DFT results

Si$_2$GeGa [Cm, monoclinic]
functional: r²SCAN
N(E) within ~0.2 eV of E$_F$: 0.216 states/eV per atom
unscreened plasma energy averaged over polarisation directions: 5.188 eV
product of resistivity and electron mean free path, averaged over directions: 18.91 10⁻¹⁶ Ω m²

SrMgAu$_2$In$_2$ [P-3m1, trigonal]
functional: HSE
N(E) within ~0.2 eV of E$_F$: 0.314 states/eV per atom

RbCdPBr3Cl3 [P1]
functional: PET-OMAD-S (machine-learned potential)
remark: without LO-TO splitting
highest optical phonon frequency at Γ: 398 1/cm

VCu$_5$ [Cmmm, orthorhombic]
functional: r²SCAN
remark: not the ground state
magnetization M: 0.44 μ_B/atom

ZnInF$_6$ [R-3, rhombohedral], under +3.6% shear between [0001] and [1-100]
functional: HSE
N(E) within ~0.2 eV of E$_F$: 0.373 states/eV per atom
elastic strain energy: 1.685 meV atom⁻¹
τ$_{shear}$: 1.102 GPa

H$_2$ScBr$_5$ [P1, triclinic]
functional: PET-OMat-S+D3(BJ) (machine-learned potential)
incompressibility: 12 GPa

KAuH$_3$ [I4/mmm, tetragonal]
functional: GGA-PBEsol
second-order elastic constant C$_{33}$: 44.95 GPa
second-order elastic constant C$_{44}$: 16.31 GPa
Poisson's ratio ν$_H$ in the Hill approximation: 0.215
longitudinal sound velocity v$_l$ (polycrystalline): 2.651 km/s
polycrystalline transverse sound velocity: 1.598 km/s
θ$_D$ from the mean sound velocity: 221.0 K

Ti$_3$Co$_2$Ir$_3$ [P-62m, hexagonal]
functional: DFT-LDA
remark: doubtful
N(E) within ~0.2 eV of E$_F$: 0.939 states/eV per atom

magnesium orthogermanate [Fd-3m, cubic], under uniaxial strain of +1.2% in the [001] direction
functional: r2SCAN-L
elastic strain energy: -0.044 meV atom⁻¹
uniaxial stress (tension positive): 2.519 GPa

Cd$_4$PbS$_5$ [I4/mmm, tetragonal]
functional: HSE
E$_f$: -0.60 eV/atom

In3AlSbPAs2 [Cm]
functional: HISS
calculated minimum direct band gap: 0.860 eV
hole effective mass m$_h$* harmonically averaged over directions: 0.160 m_e

Ag2SnBr6 [R-3], at 4 GPa
functional: DD-RSH-CAM
calculated band gap: 3.18 eV

K$_2$SnGeBr$_6$ [R3, rhombohedral]
functional: r²SCAN
remark: doubtful: this method may have relaxed the cell to another structure than the given one
electron band mass: 0.54 m_e

LuCo$_4$Au [F-43m, cubic]
functional: mBEEF
remark: doubtful
N(E) within ~0.2 eV of E$_F$: 1.091 states/eV per atom

ZrTa$_5$C$_6$ [P-3m1, trigonal]
functional: r²SCAN
ab-plane electron-phonon resistivity at 300 K: 24.64 μΩ·cm
phonon resistivity ρ$_{ph}$ parallel to c at T = 300 K: 26.21 μΩ·cm
e-ph coupling constant: 0.834
electron mean free path (EMFP) at 300 K: 3.980 nm

Cs$_2$SrCdCl$_6$ [Fm-3m, cubic], -0.8% (110) biaxial strain
functional: r²SCAN
mean atomic volume: 32.2 Å³ per atom